Calculations on the Ir(Si) defect in diamond cubic silicon in Fd3̄m, cubic with r2SCAN with HSE06 band edges yield a zero phonon line (hole capture at charge 0) of 0.63 eV.
With r2SCAN-D4//ωB97X-D3(BJ), we obtain for the gas-phase formation of IrClF₅ and BCl₂F from IrF₆ and BCl₃ via ligand exchange (remark: not checked against measurements; strong spin-orbit coupling is left out) a reaction enthalpy at 298 K of -94.1 kJ/mol.
With DD-r2SCAN, we obtain for the (B(Si) + O(N)) complex in beta-silicon nitride (minimum-energy configuration at every charge state) (remark: not checked against measurements) a relaxation volume (charge 0) of -4.3 Å³, a slope of the formation energy with tensile biaxial strain in the (001) plane (charge 0) of 18 meV/%, a slope of the formation energy with tensile strain under uniaxial stress along [100] (charge 0, minimum over orientations) of -46 meV/% and a slope of the formation energy with tensile strain under uniaxial stress along [100] (charge 0, maximum over orientations) of 80 meV/%.
With r2SCAN meta-GGA, we obtain for an Li atom inserted into amorphous SiOCN containing 11% H (charge +1 e, most stable site in each amorphous cell, cell-averaged) (remark: the glass is a bond-switching model) a Bader charge of Li of 0.93 e and a net spin moment of 0 μB.